Sc-Pt-Sn compound ScPt2Sn (Cmcm, No. 63)
functional: r2SCAN meta-GGA
remark: doubtful
density of states N(E) averaged over approximately EF ± 0.2 eV: 0.368 states/eV per atom

tetragonal TiIr, [001]–[100] shear strain: +5.4%
functional: N12
density of states N(E) averaged over approximately EF ± 0.2 eV: 0.992 states/eV per atom
average Fermi velocity: 4.232 10⁵ m/s
E(ε) − E(0): 9.272 meV atom⁻¹
stress in shear: 3.860 GPa